Calculated properties

Within a mean-field microkinetic model on optB88-vdW//rev-vdW-DF2 (worse than guessing on published processes), ABC-type thermal ALD of RhAl on Al/Rh-terminated RhAl(110) (A = [RhCl(CO)2]2, B = Al(CH3)3, C = H2) (doses: 10 Pa for 2 s then 100 Pa for 10 s then 100 Pa for 10 s, with 5 s purges) (remark: this model missed its lab check; growth from the precursor alone may be false; the model has no sink for the precursor's carbon, so any that stays limits growth; unlimited, CVD-like growth from an endless supply of gas; the amount may depend on the film's assumed reach) is found to have a net Al gain per ALD cycle at a substrate temperature of 400 °C of 120 atoms/nm² and a net Rh gain per ALD cycle at a substrate temperature of 400 °C of 120 atoms/nm². Within a mean-field microkinetic model on r2SCAN+rVV10//rev-vdW-DF2 (worse than guessing on published processes), thermal ALD of IrAl on Al/Ir-terminated IrAl(110) from IrCp(CO)2, then Al(CH3)2Cl, then H2 (doses: 10 Pa for 2 s then 100 Pa for 10 s then 100 Pa for 10 s, with 5 s purges) (remark: this model missed its lab check; the model has no sink for the precursor's carbon, so any that stays limits growth; saturation is unsure, as dense layers rebuild the surface; no growth of IrAl; that may be false, as this functional puts deposition too far uphill) is found to have a net Al gain per ALD cycle at a substrate temperature of 200 °C of 0.0069 atoms/nm². Within a mean-field microkinetic model on rev-vdW-DF2 (worse than guessing on published processes), thermal ALD of Ni2Al3 on Al-terminated Ni2Al3(10-11) from Ni(iPr-dad)2, then AlCl3, then H2 (doses: 10 Pa for 2 s then 100 Pa for 10 s then 100 Pa for 10 s, with 5 s purges, iPr-dad: 1,4-diisopropyl-1,4-diazabutadiene) (remark: this model missed its lab check; the precursor already loosens a ligand as it lands; the model has no sink for the precursor's carbon, so any that stays limits growth; no growth of Ni2Al3, with solid AlN favoured; that may be false, as this functional puts deposition too far uphill) is found to have a net Al gain per ALD cycle at a substrate temperature of 100 °C of 0.00 atoms/nm², a net Ni gain per ALD cycle at a substrate temperature of 100 °C of 0.00 atoms/nm², a net Al gain per ALD cycle at a substrate temperature of 200 °C of -0.0052 atoms/nm², a net Ni gain per ALD cycle at a substrate temperature of 200 °C of 0.00 atoms/nm², a net Al gain per ALD cycle at a substrate temperature of 300 °C of -0.015 atoms/nm² and a net Ni gain per ALD cycle at a substrate temperature of 300 °C of -0.0097 atoms/nm². thermal ALD, film: NiAl, starting surface: NiAl(100), Al-terminated, pulse sequence: NiCl2, AlCl3, H2 (doses: 10 Pa for 2 s then 100 Pa for 10 s then 100 Pa for 10 s, with 5 s purges) was studied in a mean-field microkinetic model on RPBE//rev-vdW-DF2 (worse than guessing on published processes) (remark: this model missed its lab check; growth may be false or begin too cold, as the functionals may put it too far downhill; growth from the precursor alone may be false; self-limited growth, off the film's composition), where its net Al gain per ALD cycle at a substrate temperature of 100 °C equals 0.00 atoms/nm², its net Ni gain per ALD cycle at a substrate temperature of 100 °C equals 1.9 atoms/nm², its net Al gain per ALD cycle at a substrate temperature of 200 °C equals 0.58 atoms/nm², its net Ni gain per ALD cycle at a substrate temperature of 200 °C equals 1.6 atoms/nm², its net Al gain per ALD cycle at a substrate temperature of 300 °C equals 0.71 atoms/nm² and its net Ni gain per ALD cycle at a substrate temperature of 300 °C equals 1.8 atoms/nm².